formula  system  method  remark  C 1s core-level shift with respect to C bound to H, 2 C and Hf in gas-phase CpHf(NMe2)3 [eV]
amorphous SiO₂ with a surface OH density of 4.1 nm⁻²  C atom (in C7H11HfN; bonded to H, 2 C and Hf; one of 5 alike) of the adsorbed product of the step O-H* + O-Hf(C5H5)(NMe2)2* → (O)2Hf(C5H5)(NMe2)* + HNMe2 (earlier: HfCp(NMe2)3 binds at O-H and loses NMe2 as HNMe2), adsorbate coverage of 0.69 per nm²  PBEsol ΔSCF on r²SCAN+rVV10 geometries  not checked against measurements; one small patch, and a learned potential made the glass; the surface is metastable, as it has a lower form; the product may have lower forms  0.78